Computed values

r2SCAN meta-GGA run on Co substituting for Cu at the coincidence interface of Al-terminated θ-CuAl2(001) with Ti(0001), substituting on the most compressed Cu site, one solute atom per 1.08 nm², matched at 3:15 surface cells, rotated by 15°, Ti strained by 0.1% and -3.6% (remark: not checked against measurements; an idealized interface, with no sites tried inside the Ti; the partner has distorted; the host has moments that may be an artifact; the interface was relaxed in a higher electronic state) finished: segregation energy relative to a substitutional site in bulk CuAl2 (negative = favorable segregation) = -0.09 eV
rev-vdW-DF2//r2SCAN+rVV10 run on initially bare Rh(100), after adsorbing 3.5 F per nm², 1.15 nm² cell (remark: r2SCAN+rVV10 missed its lab check on level shifts) finished: φ = 6.00 eV, Φ(modified) − Φ(unmodified) = 0.62 eV
rev-vdW-DF2 run on atomic Si adsorbed on Ru/Si-terminated CsCl-type RuSi(110) precovered with 6.2 C per nm², 0.97 nm² cell (remark: the surface itself rearranges; may include a further rebuilding of the surface) finished: shortest adsorbate-surface Si-Si bond length = 2.30 angstrom, shortest interfacial Si–Ru bond, adsorbate Si to surface Ru = 2.83 angstrom
HSE06 on r2SCAN geometries run on amorphous oxide of In and Zn in the atomic ratio 1:5, Zn atom (bonded to 4 O; 3.51 Å from the defect) at an O vacancy holding one H (charge -1; as H on metal; the missing O was bonded to 1 In and 3 Zn; nearest metals Zn at 1.9 Å, Zn at 2.0 Å, Zn at 2.1 Å, In at 2.6 Å and Zn at 3.1 Å) (remark: such values missed their lab check; a learned potential made the glass; metals trap two of the electrons, and in HSE06 such forms are almost never as stable as charge +1) finished: C_Q(⁶⁷Zn) = 19.4 MHz
r2SCAN meta-GGA run on vacant Ga site near the interface of pseudomorphic In0.5Ga0.5As on InP(001), 5.2 Å into the In0.5Ga0.5As from interface 1, at a site bonded to 4 As, Fermi level at the VBM of In0.5Ga0.5As, against α-Ga (remark: one site in one model; the defect moves or rebonds away from this site; not converged with the cell's size; not checked against measurements) finished: formation energy of the +1 charge state = 2.81 eV
ωB97X-D3(BJ) run on product complex of the gas-phase protolysis Ru(C2H5)Cp(CO)2 + CH3SH → Ru(C2H5)(CH3S)(CO)2 + CpH, singlet finished: d(Ru–C) for the bond broken by the reaction = 2.38 angstrom, Mayer bond order of the reaction's scissile Ru–C bond = 0.78, d(H–S) for the bond broken by the reaction = 2.94 angstrom, Mayer bond order of the reaction's scissile H–S bond = 0.00, d(Ru–S) for the bond formed by the reaction = 2.39 angstrom, bond order (Mayer) of the Ru–S bond formed on going from reactants to products = 0.94
r2SCAN meta-GGA run on W substituting for Sc at the Σ11 (113)[1-10] symmetric tilt grain boundary in L12 Al3Sc, substituting on the most open Sc site, one solute atom per 1.11 nm² (remark: not checked against measurements) finished: segregation energy relative to a substitutional site in bulk Al3Sc (negative = favorable segregation) = 0.31 eV
r2SCAN+rVV10 run on borosilicate glass with an atomic ratio B:Si = 4:15 (modeled as Si30B8O72), reaction Si-O + H2 → Si-H + H-O of one molecule with one Si-O bond, at one 1.62 Å bond picked for a low transition state, with the attacked Si bonded to 4 O, and the leaving O to 1 B and 1 Si at an angle of 136° to the bond (remark: the glass is a bond-switching model) finished: zero-point correction ΔE_ZPE for the intact molecule adjacent to the bond before reaction (vs. isolated molecule and pristine glass) = 0.03 eV, zero-point energy correction to the transition-state energy relative to the free gas and the empty glass = 0.13 eV, ΔZPE of reaction (vs. free molecule + bare glass) = 0.26 eV
RPBE//rev-vdW-DF2 run on reaction Ir(hfac)(CO)2* → Ir(CF3C(O)CC(CF3)O)(CO)2* + H* on Ir(211) precovered with 2.2 B per nm², 1.82 nm² cell, hfac: hexafluoroacetylacetonate (remark: it binds differently on the clean surface) finished: difference in gas-referenced transition-state energy between the covered and clean surfaces (covered − clean) = 0.34 eV
r2SCAN+rVV10 run on regular Hf-O bond near the interface of amorphous HfO2 on monolayer WS2, 2.2 Å into the amorphous HfO2 from interface 1, total charge 0, reaction: Hf-O + HF → Hf-F + H-O (remark: one path at one site in one model; the start was held apart, and is no minimum; a doubtful saddle; no saddle lies above both ends; only H's modes are counted; not checked against measurements) finished: zero-point energy correction to the forward activation energy, with hydrogen = 0.000 eV, ΔE_ZPE‡ (forward, D) = 0.000 eV, ΔZPE of the reverse barrier with hydrogen = -0.073 eV, change in reverse barrier height due to zero-point energy, D case = -0.051 eV, ZPE correction to the reaction energy (H) = 0.073 eV, difference in zero-point energy between products and reactants, with deuterium = 0.051 eV
HSE06 (partly with r2SCAN force constants) + T-matrix and Boltzmann transport run on c-BN, point defect Mo_i, neutral, 1e20 defects/cm³, 300 K, relaxation-time approximation (remark: the same calculation in r2SCAN missed its lab check; from a small supercell, whose images affect the defect strongly) finished: ν at 50% cumulative κL = 8.6 THz, phonon mean free path at 50% cumulative thermal conductivity = 47 nm
HISS run on interface-near V_Ge in pseudomorphically strained Ge on Si(001), 8.0 Å into the Ge from interface 1, at a site bonded to 4 Ge, Fermi level at the VBM of Ge, against Ge (remark: one site in one model; not checked against measurements) finished: formation energy of the 0 charge state = 2.45 eV, formation energy of the -1 charge state = 2.68 eV, formation energy of the -2 charge state = 3.17 eV
PBEsol on HSE06 geometries run on monoclinic ZrO2, C_O–Ge_Zr complex, charge -1, spin 1/2, on the O site with 4 Zr at a mean 2.21 Å, about C1 symmetry, nucleus: Ge with 3 O at 1.81 to 1.87 Å and 1 C at 1.91 Å, part of the defect, 1.91 Å from the atom with the most spin (remark: this charge is never the stable one) finished: ⁷³Ge quadrupolar coupling constant = 70.9 MHz, spin density integrated over the atom's Voronoi cell = -0.002 electrons
DD-PBE0 run on oxygen vacancy in amorphous indium–tin–zinc oxide (In:Sn:Zn atomic ratio 3:1:2), mean over sites (remark: a learned potential made the glass; not checked against measurements; only 6 of 24 sites gave a value; in r2SCAN it would probably ionise first at most sites; a larger cell would probably lower r2SCAN's barrier at most sites) finished: minimum single-hop barrier for vacancy migration, q = 0 = 1.67 eV
PBEsol on rescaled r2SCAN geometries run on Ni2Al3 (No. 164), iodine trapped by the aluminum vacancy, the lowest of the inequivalent Al sites, I next to 5 Ni and 6 Al (remark: not checked against measurements; the lowest interstitial has a host atom off its site, which may take a high barrier to reach; in the undisturbed crystal it would dissolve less, bind to vacancies much more strongly and perhaps move faster; includes the vacancy's move to another kind of site) finished: binding energy of interstitial iodine to the vacancy excluding ZPE (positive for attraction) = 4.11 eV, trapping energy of interstitial iodine at the vacancy (positive if trapping is favourable, including r2SCAN zero-point energy) = 4.11 eV
ωB97X-D3(BJ) run on gas-phase reaction between RhH(CO)4 and NH2 yielding Rh(CO)4 and NH3 by abstraction finished: internuclear separation of the reacting Rh–H bond in the first reactant = 1.58 angstrom, Mayer bond index for the Rh-H bond that reacts in the first reactant = 0.78, net charge on the Rh atom in reactant 1 by Hirshfeld partitioning = 0.16 e
PBEsol on HSE06 geometries run on 2H-AlN, Sc_Al–Ti_Al complex, charge 0, spin 1/2, about Cs symmetry, nucleus: Al with 4 N at 1.88 to 1.91 Å, 3.02 Å from the atom with the most spin (remark: the isotropic part lacks core polarization) finished: ²⁷Al isotropic hyperfine coupling constant = 34.9 MHz, ²⁷Al dipolar hyperfine coupling b (A∥ = a_iso + 2b) = 1.10 MHz
transition-state theory with Eckart tunneling on PW6B95-D3(BJ)//ωB97X-D3(BJ) run on gas-phase ligand exchange Ta((CH3)3CN)(N(CH3)2)3 + BCl3 → Ta((CH3)3CN)(N(CH3)2)2Cl + BCl2N(CH3)2 (remark: not checked against measurements; in ωB97M-V at 300 °C it's limited by collisions, so only an upper bound; overstated, as the saddle lies below the reactants) finished: log10 k_HPL at 100 °C (k in cm³/molecule/s) = -9.6, log10 k_HPL at 200 °C (k in cm³/molecule/s) = -9.6, log10 k_HPL at 300 °C (k in cm³/molecule/s) = -9.5, log10 k_HPL at 400 °C (k in cm³/molecule/s) = -9.5
PBEsol on rescaled r2SCAN geometries run on CuAl2 (No. 140), unsupported (100) film with a thickness of 1.1 nm, made, 11 atomic layers, both faces Al-terminated and cut 1.09 Å above the next Al layer, with 3.5 N atoms/nm² adsorbed in an ordered layer on the top face (remark: not checked against measurements; partly reconstructed from the ideal cut) finished: adsorption energy per N atom relative to ½ N2 (negative = bound, no ZPE) = -1.07 eV
r2SCAN meta-GGA run on low quartz (SiO2), C_Si–Ge_Si complex, in its lowest form at each charge (remark: not checked against measurements) finished: minimum principal component of the elastic dipole tensor for q = 0 (positive = expansive) = -8.7 eV, P2 (q = 0), elastic dipole tensor eigenvalue with P1 ≤ P2 ≤ P3 (positive for expansion) = -6.5 eV, largest principal value of the elastic dipole tensor in charge state 0 (positive for lattice expansion) = -2.7 eV
optB86b-vdW on r2SCAN geometries run on HfC (No. 225), point defect Ru_C, rich limits set by the pure elements or spontaneous vacancies, ignoring other compounds (remark: not checked against measurements) finished: solution energy of Ru under Hf-rich conditions, relative to bulk Ru = 5.43 eV, solution energy of Ru under C-rich conditions, relative to bulk Ru = 6.85 eV
HSE06 hybrid DFT run on hexagonal GaN, Cd_Ga–P_N complex, charge 0, spin 1/2, about Cs symmetry, nucleus: Ga with 4 N at 1.93 to 1.95 Å, 4.91 Å from the atom with the most spin, mean of 2 alike finished: ⁶⁹Ga quadrupole coupling constant = -5.73 MHz, quadrupolar asymmetry parameter ηQ = 0.21, spin density integrated over the atom's Voronoi cell = 0.003 electrons, spin-up minus spin-down s occupation in the atom's PAW sphere = 0.001 electrons, p contribution to the site's PAW-sphere spin magnetisation = 0.003 electrons, d-orbital spin population in the atom's PAW sphere = 0.001 electrons
G0W0@ωB97X-D3(BJ)//ωB97X-D3(BJ) run on gaseous SiHMeCl2, name: dichloro(methyl)silane finished: electron binding energy of occupied level 1, numbered downward from the highest with degenerate levels taken together = 11.5 eV, electron binding energy of occupied level 2, numbered downward from the highest with degenerate levels taken together = 11.9 eV, electron binding energy of occupied level 3, numbered downward from the highest with degenerate levels taken together = 12.3 eV, electron binding energy of occupied level 4, numbered downward from the highest with degenerate levels taken together = 13.8 eV, electron binding energy of occupied level 5, numbered downward from the highest with degenerate levels taken together = 14.0 eV, electron binding energy of occupied level 6, numbered downward from the highest with degenerate levels taken together = 15.3 eV
HSE06 (relaxed in HSE06) run on Cl_O defect in amorphous Ga2O3 (remark: a learned potential made the glass; not checked against measurements) finished: standard deviation over sites of the Fermi level, counted upwards from the conduction band minimum, at which the ion takes two electrons and parts into a neutral O vacancy and a distant ion (charge +1) = 0.16 eV